DFT results

When scheelite LuVO4 is calculated with DFT (r2SCAN), the lattice thermal conductivity in its best direction at 300 K by the Boltzmann equation in r2SCAN is 6.73 W/(m K) and the rise in the lattice thermal conductivity in r2SCAN at 300 K with one isotope of each element is 0.05 %.